- monoclinic Ge2TeS2 (Cc): r2SCAN+rVV10 (remark: without LO-TO splitting) highest optical phonon frequency at Γ 410 cm-1